Computed values

Hf4Mn2Fe5Co (C2/m) by GGA-PBEsol => DOS within ~0.4 eV of E_F 1.115 states/eV per atom, spin polarization near the Fermi level -1.29 %, highest spin magnetic moment among all atomic sites 1.582 μB, excess enthalpy over a mechanical mixture of R-3m Hf2MnCo3 and R-3m Hf2MnFe3 9.526 meV/atom
hexagonal trinickel carbide (P6322), neutral interstitial C, 24-atom cell by HSE => DOS within ~0.4 eV of E_F 0.315 states/eV per atom
tetragonal LaIr4B4 (P42/n), P at the B position, 1 in 16 by HSE => DOS within ~0.4 eV of E_F 0.217 states/eV per atom
TiPtAl (P63/mmc) by GGA-PBEsol => DOS within ~0.4 eV of E_F 0.730 states/eV per atom
Ti4Zn (I4/mmm), Nb substituting for Ti (next to 12 Ti), 1 in 20 by OFR2 => DOS within ~0.4 eV of E_F 1.206 states/eV per atom
monoclinic CdFeGe2O6 (C2/c) by r²SCAN => DOS within ~0.4 eV of E_F 0.130 states/eV per atom, spin polarization near the Fermi level -85.76 %, highest spin magnetic moment among all atomic sites 3.712 μB
Ca2AuCu3Ge4 (P-4m2), neutral Au-on-Ge antisite (site 1 of 3), 30-atom cell by r2SCAN+SOC => DOS within ~0.4 eV of E_F 0.370 states/eV per atom
orthorhombic CrPt2 (Fmmm), neutral antisite Cr on the Pt sublattice, 36-atom cell by r2SCAN+rVV10 => DOS within ~0.4 eV of E_F 0.646 states/eV per atom, spin polarization near the Fermi level 2.34 %, total spin magnetic moment of the cell 3.065 μB, highest spin magnetic moment among all atomic sites 3.227 μB
Fe7PtNi6 (P4/mmm) by HSE (remark: doubtful: it relaxed to a cell whose proportions differ from the given one's by over 8%) => DOS within ~0.4 eV of E_F 0.344 states/eV per atom, spin polarization near the Fermi level -35.14 %, highest spin magnetic moment among all atomic sites 3.455 μB
tetragonal Ta2Nb2Mn (I4/mmm) by v2-sregTM => DOS within ~0.4 eV of E_F 0.879 states/eV per atom
hexagonal Pt6Pd2Cu (P-6m2), Ir at the Pt position (next to 3 Pd and 9 Pt), 16.7% Ir by r2SCAN+D3(BJ)+SOC => DOS within ~0.4 eV of E_F 1.145 states/eV per atom
Ti3Cu2In3 (P-62m) by HISS => DOS within ~0.4 eV of E_F 0.373 states/eV per atom, spin polarization near the Fermi level -1.33 %, highest spin magnetic moment among all atomic sites 0.837 μB
ZrIrCuAl (F-43m), neutral Zr vacancy, 32-atom cell by BEEF-vdW => DOS within ~0.4 eV of E_F 0.632 states/eV per atom
YRuAl11 (C2/m), Sc substituting for Y, 1 in 4 by HISS => DOS within ~0.4 eV of E_F 0.334 states/eV per atom
C15 ZrMo2 by HSEsol => DOS within ~0.4 eV of E_F 0.409 states/eV per atom
trigonal HfWN (P3m1), neutral antisite W on the Hf sublattice, 27-atom cell by GGA-PBEsol => DOS within ~0.4 eV of E_F 0.402 states/eV per atom
rhombohedral MgCu5 (R32), neutral vacant Cu site (next to 10 Cu and 2 Mg), 24-atom cell by GGA-PBEsol => DOS within ~0.4 eV of E_F 0.330 states/eV per atom
Ti6PdAu (Pm-3), Pt substituting for Pd, 1 in 4 by HSE12 => DOS within ~0.4 eV of E_F 0.702 states/eV per atom
trigonal Ti3Al3Si2C4 (P-3m1), neutral antisite Ti on the Al sublattice (6-fold site), 48-atom cell by r²SCAN => DOS within ~0.4 eV of E_F 0.206 states/eV per atom
monoclinic Ta3W5C3N5 (Pm) by r2SCAN+SOC => DOS within ~0.4 eV of E_F 0.400 states/eV per atom
tetragonal Co3NiSi4 (P4/mmm) by GGA-PBEsol => DOS within ~0.4 eV of E_F 0.694 states/eV per atom, spin polarization near the Fermi level -11.80 %, highest spin magnetic moment among all atomic sites 0.269 μB
tetragonal Y5Sc3 (P4mm), neutral antisite Sc on the Y sublattice (site 2 of 4), 32-atom cell by GGA-PBEsol => DOS within ~0.4 eV of E_F 1.684 states/eV per atom
tetragonal SrMg2Ir4Si4 (I-42m) by rev-vdW-DF2 => DOS within ~0.4 eV of E_F 0.380 states/eV per atom
tetragonal La2Ru3RhGe4 (P-4m2), neutral vacant La site, 30-atom cell by HSE => DOS within ~0.4 eV of E_F 0.360 states/eV per atom
rhombohedral Ca4Au3Bi (R-3m) by GGA-PBEsol => DOS within ~0.4 eV of E_F 0.508 states/eV per atom, G_VRH 19.72 GPa, E_VRH 52.02 GPa, elastic constant C11 85.54 GPa, elastic constant C12 39.95 GPa, elastic constant C13 34.54 GPa
tetragonal CaPtAl (P4/nmm), Hf at the Ca position, 1 in 8 by GGA-PBEsol => DOS within ~0.4 eV of E_F 0.559 states/eV per atom
orthorhombic W3MoGeSi7 (Imm2) by optB88-vdW => DOS within ~0.4 eV of E_F 0.144 states/eV per atom
tetragonal Au3Ag2 (P4/m), neutral vacant Au site (next to 4 Ag and 8 Au), 30-atom cell by HSE => DOS within ~0.4 eV of E_F 0.230 states/eV per atom
Ti6V2CN3 (Cm), P substituting for N (site 2 of 3), 11.1% P by HSE => DOS within ~0.4 eV of E_F 0.429 states/eV per atom
NbNiSi2 (P4/nmm) by r²SCAN => DOS within ~0.4 eV of E_F 0.434 states/eV per atom, spin polarization near the Fermi level -20.98 %, highest spin magnetic moment among all atomic sites 0.434 μB
trigonal Fe2Co3Ge (P-3m1), neutral vacant Ge site, 36-atom cell by r2SCAN+rVV10 (remark: doubtful) => DOS within ~0.4 eV of E_F 0.331 states/eV per atom, spin polarization near the Fermi level 1.35 %, total spin magnetic moment of the cell 62.48 μB
TiMoSe3Te (P3m1), neutral Te-on-Ti antisite, 24-atom cell by rVV10 => DOS within ~0.4 eV of E_F 0.337 states/eV per atom